- amorphous HfO2 with 6.7 OH per nm², reaction O-H* + Hf(OtBu)4 → O-Hf(OtBu)3* + tBuOH (Hf(OtBu)4 = tetrakis(tert-butoxo)hafnium) at a full inhibitor layer of (dimethylamino)trimethylsilane (bound by SiMe3(NMe2) + H* → SiC3H9* + C2H7N; 2.5 per nm²), 1.19 nm² cell: HSE06-D3(BJ)//r2SCAN+rVV10 (remark: not checked against measurements; a surface atom is drawn up, over an unknown barrier; an unconfirmed saddle; one patch of a glass that a learned potential made; the top may be a constrained point on the way into the layer) transition-state energy referenced to the reactants at infinite separation 0.54 eV
- clean (0001) surface of ruthenium, reaction CoCp2 → C10H9Co* + H* (by C-H scission; CoCp2 = bis(cyclopentadienyl)cobalt) at a full inhibitor layer of butanethiol (bound by BuSH → C4H9S* + ½ H2; 5.7 per nm²), less one molecule per cell,, 1.57 nm² surface unit cell: optB88-vdW//r2SCAN+rVV10 (remark: not checked against measurements; the inhibitors move aside, over an unknown barrier) transition-state energy referenced to the reactants at infinite separation 0.36 eV, reaction barrier from the adsorbed state 1.03 eV, ΔE$_{TS}$ = E$_{TS}$(with inhibitor) − E$_{TS}$(without inhibitor), best site on each surface 1.65 eV, ΔE$_{rxn}$ (separated reactants → adsorbed products) -0.41 eV
- dehydrated a-SiO$_2$ (1.4 free OH nm⁻², strained and exposed Si), reaction Ru(EtCp)2 → RuC14H17* + H* (Ru(EtCp)2 = bis(ethylcyclopentadienyl)ruthenium) at a full inhibitor layer of (dimethylamino)trimethylsilane (bound by SiMe3(NMe2) → SiC3H9* + C2H6N*; 0.7 per nm²), 1.45 nm² surface unit cell: HSE06-D3(BJ)//r2SCAN+rVV10 (remark: not checked against measurements; an unconfirmed saddle; one patch of a glass that a learned potential made; the slab has a lower form) transition-state energy referenced to the reactants at infinite separation 0.87 eV, reaction barrier from the adsorbed state 2.04 eV
- TiN(111), with a full layer of NH in the places of the next N, reaction N-H* + MoOCl4 → N-MoCl4(OH)*, 0.93 nm² cell: RPBE//r2SCAN+rVV10 (remark: r2SCAN+rVV10 missed its lab check on barriers) transition-state energy referenced to the reactants at infinite separation 0.30 eV
- bare Cu(111), reaction [C4H9S]* + Si(NCO)4 → NCO* + [C4H9S]Si(NCO)3 at a full inhibitor layer of butanethiol (bound by BuSH → C4H9S* + ½ H2; 6.1 per nm²), less one molecule per cell,, 1.48 nm² cell: rev-vdW-DF2//r2SCAN+rVV10 (remark: not checked against measurements) transition-state energy referenced to the reactants at infinite separation 1.64 eV, reaction barrier from the adsorbed state 2.24 eV, ΔE$_{rxn}$ (separated reactants → adsorbed products) 0.27 eV, reaction energy including product desorption, relative to the separated reactants 0.95 eV
- clean (110) surface of tungsten, reaction [C3H4F3S]* + HfCl4 → Cl* + [C3H4F3S]HfCl3 at a full inhibitor layer of CF3C2H4SH (bound by CF3C2H4SH → C3H4SF3* + ½ H2; 6.1 per nm²), less one molecule per cell,, 1.48 nm² surface unit cell: r2SCAN+rVV10 (remark: not checked against measurements; from a constrained structure, not a true saddle; the reference layer relaxed to a lower form; the top may be a constrained point on the way into the layer) transition-state energy referenced to the reactants at infinite separation 1.29 eV